DFT results

Task: estimate the evGW0@r2SCAN result for Rb2AgAsF6 in Fm-3m (with the lattice vectors of Rb2NaAsF6).
Answer: theoretical Eg 4.50 eV